formula; system; theory; remark; result
slab model of the monoclinic ZrO2 (010) surface (P21/c, free-standing, 6 cation layers); after replacement of 1 O with 1 NH per 27 Å² on each of the two surfaces; r2SCAN+rVV10; "not checked against measurements; sensitive to the arrangement of H"; "size of the vacuum-level shift from one face to the other 0.00 eV; change in ionization potential relative to the bare film (from the bulk VBM, averaged over both surfaces) -1.09 eV"
slab model of the monoclinic Hf0.5Zr0.5O2 (001) surface (P21/c, free-standing, 6 cation layers); alternating Hf and Zr planes, 4 H2O adsorbed per 27 Å² cell on each surface; LDA on r2SCAN+rVV10 geometries; "not checked against measurements; some molecules are loosely bound and turn easily; sensitive to the arrangement of H"; size of the vacuum-level shift from one face to the other 1.51 eV
free-standing rutile (P42/mnm) TiO2(001) slab with 10 cation layers; 2×2 surface unit cell, area 84 Å², H2O adsorbed on both sides, 4 on each; r2SCAN+rVV10; "not checked against measurements; sensitive to the arrangement of H"; "size of the vacuum-level shift from one face to the other 0.01 eV; change in ionization potential relative to the bare film (from the bulk VBM, averaged over both surfaces) 0.63 eV"
slab model of the monoclinic HfO2 (001) surface (P21/c, free-standing, 6 cation layers); after replacement of 2 O with 2 NH per 26 Å² on each of the two surfaces; PBEsol on r2SCAN+rVV10 geometries; "not checked against measurements; sensitive to the arrangement of H"; size of the vacuum-level shift from one face to the other 0.00 eV